DFT results

DFT-HSE06 predicts that an O vacancy with added N near the interface of amorphous HfO2 on amorphous SiO2 (2.7 Å into the amorphous HfO2 from interface 1) (remark: one site in one model; this method missed its lab check) has a +1/-1 CTL referenced to the VBM of amorphous HfO₂ of 2.24 eV.